DFT results

TaNbIn (100) surface in I4mm, 6.9 Å film
functional: HSE
computed band gap: 0.00 eV

6R-TaS2 in R3m, Se-for-Ta substitution (site 2 of 2), 1 in 8
functional: rev-vdW-DF2
substitution energy: 4.59 eV

alpha-cristobalite SiO2 in P41212, Fe-for-Si substitution, 12.5% Fe
functional: DSH
computed gap between filled and empty levels: 3.932 eV
net spin moment of the cell: 4 μB
largest spin moment on one atom: 4.222 μB

BaIrGe (100) surface in P4/nmm, 10.5 Å film
functional: HISS+SOC
density of states within about 0.2 eV of the Fermi level: 0.424 states/eV per atom

Sb2SSeTe in Cm, 2D sheet, 2 layers
functional: r2SCAN+D3(BJ)
computed smallest direct gap: 0.466 eV

Rh2Co, (0001)-oriented film, about 13 Å thick ({111} on the underlying cubic axes), with Ag for the outermost Rh
functional: HSE12s
density of states within about 0.2 eV of the Fermi level: 0.379 states/eV per atom
spin polarisation near the Fermi level: -19.27 %
largest spin moment on one atom: 2.400 μB

Cu3Au-type VIr3
functional: optB88-vdW
density of states within about 0.4 eV of the Fermi level: 0.678 states/eV per atom

ordered Sn0.5Ge0.25Si0.25 in Pm, Al-for-Sn substitution (site 4 of 6), 1 in 12
functional: r²SCAN
density of states within about 0.4 eV of the Fermi level: 0.132 states/eV per atom

Cd4HgSe2Te3 in R3m, (010) surface, 4.5 Å film
functional: HSEsol
electron affinity: 3.43 eV

Sr6RhSb2, (10-10)-oriented film, about 8 Å thick (on the ordered crystal's own axes)
functional: r²SCAN
density of states within about 0.2 eV of the Fermi level: 0.565 states/eV per atom

Pb2CdSnSe4 in P2/m, neutral Sn-on-Cd antisite, 32-atom cell
functional: PBE0-1/3
computed widest gap near the Fermi level: 0.752 eV
computed gap between filled and empty levels: 0.752 eV

PdPt2Zn2O8 in C2
functional: r²SCAN
volume: 11.5 Å³/atom

Ca2RuIr3Si4 in P-4m2, Sr-for-Ca substitution, 1 in 8
functional: r2SCAN+SOC
substitution energy: 0.44 eV

VNiGa in I4mm
functional: HSE
computed band gap: 0.00 eV

RbK4CuO2Se in P4/mmm, neutral Rb vacancy, 36-atom cell
functional: TASK
net spin moment of the cell: 0.999 μB
largest spin moment on one atom: 0.139 μB

Rb3TiCl6 in R-3
functional: GGA-PBEsol
shear modulus (Hill average): 4.02 GPa
Young's modulus (Hill average): 11.14 GPa
elastic constant C11: 29.10 GPa
elastic constant C12: 15.34 GPa
elastic constant C13: 10.05 GPa
elastic constant C33: 20.34 GPa